Computed values

With r2SCAN meta-GGA, we obtain for hexagonal Y<sub>2</sub>Ni<sub>12</sub>P<sub>7</sub> (#174) a lattice parameter a of 8.977 Å and a cell length c of 3.671 Å.
With r2SCAN meta-GGA, we obtain for Al6P2As3Sb (P3m1) a lattice parameter a of 4.012 Å and a cell length c of 19.86 Å.
Calculations on aluminum substituting for nickel in tetragonal NiCo<sub>2</sub>O<sub>4</sub> (#141) (1 in 4) with GGA-PBEsol yield a lattice parameter a of 5.626 Å, a cell length c of 7.970 Å, an average nearest-neighbor distance at the 4-coordinate dopant site of 1.805 Å and a volumetric strain based on volume per atom of -0.312 %.
Calculations on trigonal Ga<sub>8</sub>Se<sub>3</sub>S<sub>5</sub> (#156) with HSE06+D3 yield a lattice parameter a of 3.649 Å and a cell length c of 32.16 Å.